An O atom (bonded to 3 In; 3.78 Å from the defect) at interstitial H (charge -1; as H on metal; nearest metals Ga at 1.6 Å, In at 2.7 Å, Ga at 2.7 Å, Ga at 2.9 Å and Zn at 2.9 Å) in reduced-density amorphous InGaZnO4 (ρ = 5.24 g cm⁻³) was studied in DFT-r2SCAN (remark: such values missed their lab check; a learned potential made the glass; usually not the lowest form at this charge), where its NQCC C_Q for ¹⁷O equals 5.36 MHz and its electric field gradient asymmetry parameter equals 0.55.